compound, theory, remark, refractive index at 1550 nm
"arsenic-antimony-tellurium-selenium glass (8 at.% As, 18 at.% Sb, 47 at.% Te and 27 at.% Se)", r²SCAN with HSE06's shift, a learned potential made the glass, 4.436
"germanium-silicon-tellurium glass (26 at.% Ge, 39 at.% Si and 35 at.% Te)", r²SCAN with HSE06's shift, a learned potential made the glass, 4.084
"antimony-tellurium-selenium glass (9 at.% Sb, 54 at.% Te and 37 at.% Se)", r²SCAN with HSE06's shift, a learned potential made the glass, 4.322
germanium-selenium glass (6 at.% Ge and 94 at.% Se), r²SCAN with HSE06's shift, a learned potential made the glass, 2.602
GeS glass, r²SCAN with HSE06's shift, a learned potential made the glass, 3.261
"germanium-tellurium-selenium glass (18 at.% Ge, 58 at.% Te and 24 at.% Se)", r²SCAN with HSE06's shift, a learned potential made the glass, 3.797
"gallium-germanium-tellurium glass (18 at.% Ga, 29 at.% Ge and 53 at.% Te)", r²SCAN with HSE06's shift, a learned potential made the glass, 4.061
amorphous Ge28Se38S34, r²SCAN with HSE06's shift, a learned potential made the glass, 2.222
amorphous Ge13Se47Te30S10, r²SCAN with HSE06's shift, a learned potential made the glass, 3.316
"gallium-germanium-selenium glass (21 at.% Ga, 34 at.% Ge and 45 at.% Se)", r²SCAN with HSE06's shift, a learned potential made the glass, 3.464
arsenic-selenium glass (9 at.% As and 91 at.% Se), r²SCAN with HSE06's shift, a learned potential made the glass, 2.638
amorphous Ge21Si19Te60, r²SCAN with HSE06's shift, a learned potential made the glass, 3.689
arsenic-selenium glass (22 at.% As and 78 at.% Se), r²SCAN with HSE06's shift, a learned potential made the glass, 2.746
"germanium-arsenic-tellurium-selenium glass (21 at.% Ge, 18 at.% As, 47 at.% Te and 14 at.% Se)", r²SCAN with HSE06's shift, a learned potential made the glass, 3.840
"germanium-silicon-tellurium-selenium glass (13 at.% Ge, 14 at.% Si, 61 at.% Te and 12 at.% Se)", r²SCAN with HSE06's shift, a learned potential made the glass, 3.645
antimony-selenium glass (53 at.% Sb and 47 at.% Se), r²SCAN with HSE06's shift, a learned potential made the glass, 4.395
"germanium-tellurium-selenium glass (43 at.% Ge, 19 at.% Te and 38 at.% Se)", r²SCAN with HSE06's shift, a learned potential made the glass, 3.404
"germanium-silicon-antimony-tellurium glass (28 at.% Ge, 6 at.% Si, 7 at.% Sb and 59 at.% Te)", r²SCAN with HSE06's shift, a learned potential made the glass, 4.396
"germanium-antimony-tellurium glass (35 at.% Ge, 25 at.% Sb and 40 at.% Te)", r²SCAN with HSE06's shift, a learned potential made the glass, 5.078
"arsenic-selenium-sulfur glass (5 at.% As, 19 at.% Se and 76 at.% S)", r²SCAN with HSE06's shift, a learned potential made the glass, 2.156
amorphous Si39Te61, r²SCAN with HSE06's shift, a learned potential made the glass, 3.020
"germanium-selenium-sulfur glass (48 at.% Ge, 15 at.% Se and 37 at.% S)", r²SCAN with HSE06's shift, a learned potential made the glass, 3.103
"germanium-arsenic-tellurium-selenium glass (21 at.% Ge, 26 at.% As, 43 at.% Te and 10 at.% Se)", r²SCAN with HSE06's shift, a learned potential made the glass, 4.081
amorphous Sb38Ge32Se30, r²SCAN with HSE06's shift, a learned potential made the glass, 4.893